(ClO2)GeF5 [C2221, #20]
functional: r2SCAN and r2SCAN+rVV10
largest electrons' part of the Pockels coefficient: 2.45 pm/V